Computed values

Zr₂TaC₂N (I4/mmm, tetragonal) / r2SCAN / density of states within about 0.4 eV of the Fermi level: 0.273 states/eV per atom
Ge₅Si₂C (P3m1, trigonal) / PBEsol / density of states within about 0.4 eV of the Fermi level: 0.105 states/eV per atom
MoNbS₄ (P6̄m2, hexagonal), neutral Nb vacancy, -1.2% biaxial strain in the (0001) plane, 24-atom supercell / PBE / density of states within about 0.4 eV of the Fermi level: 0.266 states/eV per atom
Be₃Mg (P6̄m2, hexagonal) / PBEsol / density of states within about 0.4 eV of the Fermi level: 0.155 states/eV per atom / shear modulus (Hill average): 74.74 GPa / Young's modulus (Hill average): 171.1 GPa / elastic constant C11: 156.8 GPa / elastic constant C12: 46.30 GPa / elastic constant C13: 26.59 GPa
PdSe (P6₃/mmc, hexagonal) / PBEsol / density of states within about 0.4 eV of the Fermi level: 0.530 states/eV per atom
MoNbSe₄ (P6̄m2, hexagonal), Bi-for-Mo substitution, 1 in every 4 substituted / GFN1-xTB (tight binding) (remark: doubtful: it relaxed to a cell whose proportions differ from the given one's by over 8%) / density of states within about 0.4 eV of the Fermi level: 0.741 states/eV per atom
ZrTi₂N₃ (I4/mmm, tetragonal), Mo-for-Ti substitution, 1 in every 10 substituted / r2SCAN+SOC / density of states within about 0.4 eV of the Fermi level: 0.380 states/eV per atom
Rh2CdGe3 (Fmm2) / PBE / density of states within about 0.4 eV of the Fermi level: 0.467 states/eV per atom
cubic PdSe₂, neutral Pd on the Se site, periodic cell with 24 atoms / revPBE / density of states within about 0.4 eV of the Fermi level: 0.586 states/eV per atom
ThNi₂ (Fd3̄m, cubic), neutral Th vacancy, periodic cell with 24 atoms / LDA / density of states within about 0.4 eV of the Fermi level: 0.760 states/eV per atom
HfNbAlC (P3̄m1, trigonal), neutral Hf on the Nb site, periodic cell with 32 atoms / PBE / density of states within about 0.4 eV of the Fermi level: 0.340 states/eV per atom
NbWO₄ (P6̄m2, hexagonal), neutral Nb vacancy, periodic cell with 24 atoms / r2SCAN (remark: doubtful) / density of states within about 0.4 eV of the Fermi level: 0.172 states/eV per atom
TaNb2CN2 (P-6m2) / PBEsol / density of states within about 0.4 eV of the Fermi level: 0.386 states/eV per atom
cubic Laves phase TiCo₂ / LDA / density of states within about 0.4 eV of the Fermi level: 1.419 states/eV per atom
Ir₄Pt₂CoNiSi₈ (Cm, monoclinic) / PBEsol / density of states within about 0.4 eV of the Fermi level: 0.222 states/eV per atom / energy of mixing from Ir2PtNiSi4 and Ir2PtCoSi4 in the Pm structure: -8.279 meV/atom
W₂MoVS₈ (Pmm2, orthorhombic) / PBE+D3(BJ) / density of states within about 0.4 eV of the Fermi level: 0.235 states/eV per atom
Ti3CN2 (P21/m), B substituting for N (site 1 of 2), 12.5% B / LDA / density of states within about 0.4 eV of the Fermi level: 0.309 states/eV per atom
ZrGa₂ (Cmmm, orthorhombic) / PBEsol / density of states within about 0.4 eV of the Fermi level: 0.357 states/eV per atom
α-MoSi₂, neutral Mo vacancy, periodic cell with 27 atoms / PBEsol / density of states within about 0.4 eV of the Fermi level: 0.141 states/eV per atom
ThSc (P4/mmm, tetragonal) / r2SCAN (remark: doubtful) / density of states within about 0.4 eV of the Fermi level: 1.224 states/eV per atom
MgPb₂ (P6̄m2, hexagonal), Bi-for-Pb substitution (next to 6 Mg and 6 Pb), 1 in every 16 substituted / r2SCAN (remark: doubtful) / density of states within about 0.4 eV of the Fermi level: 0.409 states/eV per atom
ordered Hf₀.₂₅Zr₀.₂₅Ti₀.₅N (Pmm2, orthorhombic), neutral Hf vacancy, periodic cell with 32 atoms / PBEsol / density of states within about 0.4 eV of the Fermi level: 0.312 states/eV per atom
ZrSnH₃ (Cmcm, orthorhombic) / LDA / density of states within about 0.4 eV of the Fermi level: 0.199 states/eV per atom
B2 LaZn / PW91 / density of states within about 0.4 eV of the Fermi level: 1.003 states/eV per atom
LiOsO₃ (R3̄c, rhombohedral) / r2SCAN / density of states within about 0.4 eV of the Fermi level: 0.542 states/eV per atom
Ta₃Al₅ (P4/mmm, tetragonal), Ga-for-Al substitution (next to 8 Al and 4 Ta), 1 in every 20 substituted / PBE / density of states within about 0.4 eV of the Fermi level: 0.429 states/eV per atom
NiAs-type AlAs (P6₃/mmc, hexagonal), neutral Al interstitial, periodic cell with 72 atoms / revPBE+D3(BJ) / density of states within about 0.4 eV of the Fermi level: 0.158 states/eV per atom
RuCuAl₄ (I422, tetragonal) / rev-vdW-DF2 / density of states within about 0.4 eV of the Fermi level: 0.487 states/eV per atom
LaFe4Sb12 (Im-3) / PBEsol (remark: doubtful) / density of states within about 0.4 eV of the Fermi level: 0.357 states/eV per atom / spin polarisation near the Fermi level: -33.08 %
ordered Sn₀.₅Ge₀.₅ (P2₁/m, monoclinic), neutral Sn interstitial, periodic cell with 24 atoms / PBE / density of states within about 0.4 eV of the Fermi level: 0.251 states/eV per atom
MnP-type PdGe (010), 7.2 Å slab / PBEsol / density of states within about 0.4 eV of the Fermi level: 0.430 states/eV per atom
FeMoPSb (Pm, monoclinic) / WC / density of states within about 0.4 eV of the Fermi level: 0.827 states/eV per atom / spin polarisation near the Fermi level: -20.24 % / largest spin moment on one atom: 0.968 μB